Computed values

According to LDA, Ni2AuIn [P4/mmm] has a near-Fermi-level density of states (DOS, window half-width ≈ 0.2 eV) of 0.321 states/eV per atom and a ⟨v_F⟩ of 3.906 10⁵ m/s.

According to GGA-PBEsol, rhombohedral F6 I1 Na1 [R-3m] has an enthalpy of formation of -1.9 eV per atom.

At the SCAN+rVV10 level, tetragonal Mg1 Pb1 S2 [I-42d] shows a hole effective mass m_h* harmonically averaged over directions of 0.749 m_0.

According to MACE-MPA-0 (machine-learned potential), trigonal Al8 As4 N3 Sb1 [P3m1] (remark: doubtful: it relaxed to a cell whose proportions differ from the given one's by over 8%) has a single-crystal elastic constant C44 of 35.12 GPa, a Hill-averaged Poisson ratio of 0.349, a polycrystalline P-wave velocity of 5.660 km/s, a polycrystalline shear wave velocity of 2.722 km/s and a Debye characteristic temperature from elastic data of 345.6 K.

At the rev-vdW-DF2+SOC level, tetragonal Ge1 Hf1 Ta1 [I4/mmm] shows a near-Fermi-level density of states (DOS, window half-width ≈ 0.2 eV) of 0.496 states/eV per atom.

At the PBE0@PBE level, hexagonal Ba3 Nb2 O9 Sr1 [P6_3/mmc] shows a calculated direct gap E_g,dir of 6.042 eV.

According to GGA-PBEsol, antifluorite Mg2Ge (-1% uniaxial strain along [001]) has an atomic volume of 21 Å³ per atom.

According to HSE06, monoclinic ordered In0.75Al0.25P0.5Sb0.5 [Cm] has a calculated direct gap E_g,dir of 0.776 eV.

According to OFR2, trigonal C2 Si1 V1 [P3m1] (remark: doubtful: it includes the strain energy of another functional's geometry) has an enthalpy of formation of -0.1 eV per atom.

At the HSE06 level, BeZn3Cd6S2Te8 [P1] shows an atomic volume of 30 Å³ per atom.

According to HSE06, cubic Cr2 Cu1 Te4 [Fd-3m] (spins up-up-down-down) has a magnetization M of 0.0 μB/atom. When Cr2 Cu1 Te4 (normal spinel, Fd-3m) is measured, the saturation moment per atom is 0.704 μB.

At the HSE06+D3 level, 4H-SnS2 [P63mc] (-2% uniaxial strain along [11-20]) shows a mean transverse normal strain of 0.496 %.